hybrid DFT (HSE06) run on polar orthorhombic hafnium oxide in Pca2₁, #29, N_O–Sr_Hf complex, charge 0, spin 1/2, on the O site with 3 Hf at a mean 2.10 Å, about C1 symmetry, nucleus: O with 3 Hf at 2.06 to 2.15 Å, 2.65 Å from the atom with the most spin (remark: the electron may be partly the host's own) finished: ¹⁷O A-tensor eigenvalue of smallest magnitude = -6.78 MHz, ¹⁷O A-tensor eigenvalue of intermediate magnitude = -6.93 MHz, ¹⁷O principal hyperfine coupling constant (largest in magnitude) = -23.3 MHz, core contribution to the ¹⁷O Fermi contact term = 4.20 MHz